DD-PBE0 on HSE06 geometries predicts that the vacancy-Al pair (VN–AlB) in h-BN (at the measured lattice, charge 0, spin 1/2, about C2 symmetry, nucleus: N with 3 B at 1.45 Å, 3.13 Å from the atom with the most spin, mean of 2 alike) has an isotropic part of the nitrogen-14 hyperfine tensor of 1.78 MHz, a nitrogen-14 anisotropic hyperfine parameter (A∥ − a)/2 of 0.53 MHz, a ¹⁴N nuclear quadrupole coupling constant of -0.09 MHz and an atomic spin population (Voronoi partitioning) of 0.010 electrons.

HSE06 gives the N-Zr pair (N_i–Zr_Al) in AlN (charge +1, spin 1/2, about C1 symmetry, nucleus: N with 4 Al at 1.86 to 1.91 Å, 2.79 Å from the atom with the most spin) an isotropic part of the nitrogen-14 hyperfine tensor of 6.42 MHz, a nitrogen-14 anisotropic hyperfine parameter (A∥ − a)/2 of 1.73 MHz, a ¹⁴N nuclear quadrupole coupling constant of -0.45 MHz, an EFG asymmetry (V_xx − V_yy)/V_zz of 0.79, an atomic spin population (Voronoi partitioning) of 0.031 electrons and a s-orbital spin population in the atom's PAW sphere of 0.003 electrons.

r²SCAN on HSE06 geometries predicts that an Au interstitial defect (Au_i) in GaN (charge 0, spin 1/2, about C1 symmetry, nucleus: N with 3 Ga at 1.92 to 1.95 Å and 1 Au at 2.04 Å, 2.7 Å from the atom with the most spin) (remark: in a test radical the isotropic part was over 25% off the all-electron value) has an isotropic part of the nitrogen-14 hyperfine tensor of 34.2 MHz and a nitrogen-14 anisotropic hyperfine parameter (A∥ − a)/2 of 5.91 MHz.